Simulation summary

DSH run on Be2Li3NaS4 (Cm), at 2 GPa finished: computed band gap = 6.0 eV